At the r2SCAN level, largely disordered PbTa on an a-HfO2 substrate, with 2 interfacial O atoms per nm² (remark: a learned potential made the glass; this method failed its lab check) shows a Φm,eff of 4.110 eV.
At the r2SCAN level, magnesium on an a-HfSiO4 substrate (remark: a learned potential made the glass; this method failed a lab check: effective work function on HfO₂) shows a Φm,eff of 3.624 eV.
At the r2SCAN level, crystalline Ti3TaC4 on an a-ZrO2 substrate (remark: a learned potential made the glass; this method failed its lab check) shows a Φm,eff of 4.279 eV.
At the r2SCAN level, Mo3Ca on amorphous HfO2 (remark: a learned potential made the glass; this method failed a lab check: effective work function on HfO₂) shows a Φm,eff of 3.251 eV.
According to r2SCAN, Zr3Ni on amorphous HfO2 (remark: a learned potential made the glass; this method failed a lab check: effective work function on HfO₂) has a Φm,eff of 3.497 eV.
At the r2SCAN level, MoTa on an a-SiO2 substrate (remark: a learned potential made the glass) shows a Φm,eff of 3.926 eV and a work function of the metal surface exposed by separating the interface of 3.966 eV.
According to r2SCAN, Fe3Os on an a-SiO2 substrate (remark: a learned potential made the glass) has a Φm,eff of 4.082 eV, a work function of the metal surface exposed by separating the interface of 4.225 eV and an unrelaxed W_sep of 1.238 J/m^2.
According to r2SCAN, largely disordered Y3Nb on an a-Al2O3 substrate (remark: a learned potential made the glass; this method failed its lab check) has a Φm,eff of 3.466 eV.
At the r2SCAN level, largely disordered PdZr on an a-ZrO2 substrate, with 2 interfacial O atoms per nm² (remark: a learned potential made the glass; this method failed its lab check) shows a Φm,eff of 3.878 eV.
According to r2SCAN, crystalline Zr3TaC4 on an a-Al2O3 substrate, with 4.5 interfacial O atoms per nm² (remark: a learned potential made the glass; this method failed its lab check) has a Φm,eff of 3.579 eV.
According to r2SCAN, Ta3Ti on amorphous SiO2 (remark: a learned potential made the glass) has a Φm,eff of 3.940 eV and a work function of the metal surface exposed by separating the interface of 3.656 eV.
At the r2SCAN level, crystalline Nb3VN4 on an a-HfO2 substrate, with 4.5 interfacial O atoms per nm² (remark: a learned potential made the glass; this method failed its lab check) shows a Φm,eff of 4.956 eV.